r2SCAN meta-GGA run on intermetallic Au7Hg (space group P-6m2), (10-13) surface plane finished: surface energy σ = 0.79 J/m2
r2SCAN meta-GGA run on zirconium antimonide (ZrSb2) (space group I4/mcm), (211) surface plane finished: surface energy σ = 1.04 J/m2
r2SCAN+rVV10 run on mercury zinc beryllium telluride (HgZn2BeTe4) (space group P-42m), (100) surface plane finished: surface energy σ = 0.49 J/m2
r2SCAN meta-GGA run on Co2Pd (space group I4/mmm), (001) surface finished: surface energy σ = 1.93 J/m2
r2SCAN meta-GGA run on BaSc2Te4 (space group Pnma), (100) surface finished: surface energy σ = 0.43 J/m2
r2SCAN+rVV10 run on Ag11MnGeAs3Se16 (space group Cm), (010) surface plane (remark: may be polar) finished: surface energy σ = 0.39 J/m2
r2SCAN meta-GGA run on LiNbO3-type ZnTiO3, (11-20) surface plane finished: surface energy σ = 1.35 J/m2
r2SCAN meta-GGA run on intermetallic Ta3Au (space group R-3m), (10-11) surface plane finished: surface energy σ = 2.25 J/m2
r2SCAN meta-GGA run on intermetallic FeIrAl2 (space group I4/mmm), (213) surface plane finished: surface energy σ = 2.09 J/m2
r2SCAN meta-GGA run on BiRuS (space group P21/c), (21-1) surface finished: surface energy σ = 1.05 J/m2
r2SCAN+rVV10 run on PtSbI (space group P21/m), (10-1) surface finished: surface energy σ = 0.21 J/m2
r2SCAN+rVV10 run on intermetallic Rh2Bi (space group P63/mmc), (10-11) surface plane finished: surface energy σ = 1.49 J/m2